Cleavage through a sheet of Li on Mo sites in the (100) plane of Mo [Im-3m] (2.52 Li per nm² or 1 per 4 primitive cells of the plane, neutral cell, cut between atomic planes 1.58 Å apart) was studied in RPBE on rescaled r²SCAN geometries (remark: not checked against measurements; may be of another magnetic state), where its change in the work of rigid separation from the pure host value, per lithium atom equals -2.40 eV, its σ$_{max}$ of the rigid traction–separation curve (estimated at the r²SCAN peak position) equals 33.0 GPa and its relative shift of the maximum traction from the pure-crystal value, estimated at the opening of maximum traction in r2SCAN equals -11.0 %.